[r2SCAN+rVV10] ScMnFe₄ intermetallic in #216: average DOS within approximately ±0.4 eV of the Fermi level = 1.127 states/eV per atom, spin polarisation near the Fermi level = -55.02 %, highest spin magnetic moment among all atomic sites = 3.813 Bohr magnetons
[PET-MAD-S 1.6 (machine-learned potential)] Y₄AuAl₃ intermetallic in #123: bulk modulus B_0 = 66 GPa
[HSE06] beta-MoB₂, Se at the B position (site 1 of 2), 1 out of 16: average DOS within approximately ±0.4 eV of the Fermi level = 0.202 states/eV per atom
[HISS] Ge1 Si5 (001) surface in #11, 9.5 Å thick hydrogen-passivated film: calculated minimum direct band gap = 1.975 eV